Crystal	Symmetry	Functional	Result
CdZn2Se3	Cc	r2SCAN and r2SCAN+rVV10	RI for light linearly polarised in the direction θ = 33° (from z), φ = 180° (from x) 2.534; nb 2.547; RI for light linearly polarised in the direction θ = 57° (from z), φ = 0° (from x) 2.548
MgHgSe2	Cm	r2SCAN	RI for light linearly polarised in the direction θ = 31° (from z), φ = 0° (from x) 2.539; RI for light linearly polarised in the direction θ = 59° (from z), φ = 180° (from x) 2.558; nb 2.642
KZn4Sb3O12	R3	r2SCAN	no 1.928; refractive index for light polarized along the c axis 1.944
Wadsley–Roth Nb9O21(PO4)	I-4	r2SCAN	no 2.223; refractive index for light polarized along the c axis 2.252